First-principles data

We ran PBEsol on HSE06 geometries on Mn on the Al site (Mn_{Al}) in sapphire (Al2O3) (q = 0, S = 2, approximate C1 symmetry) and found that its net spin magnetization summed over all Al sites is 0.04 electrons, its net spin magnetization summed over all Mn sites is 3.58 electrons and its net spin magnetization summed over all O sites is 0.37 electrons. We ran DD-PBE0 on HSE06 geometries on Au on the Al site (Au_{Al}) in w-AlN (charge q = +2, electron spin 1, symmetry ≈ C_3v) and found that its net spin magnetization summed over all Al sites is 0.04 electrons, its net spin magnetization summed over all Au sites is 0.41 electrons and its net spin magnetization summed over all N sites is 1.55 electrons.